Within rev-vdW-DF2//r²SCAN+rVV10, the reaction AsH3(g) + H* → AsH2* + H2(g) (exchange with a surface group; the two bonds swap partners) at a surface Si atom on H-covered Si(111) (1.15 nm² cell) (remark: not checked against measurements) is found to have a reaction barrier with respect to the adsorbed initial state of 1.80 eV, an E(TS) − E(separated reactants) of 1.65 eV, a reverse barrier height measured from the adsorbed product state of 2.17 eV and an overall energy barrier including desorption (largest rise from any state to a subsequent one) of 1.80 eV.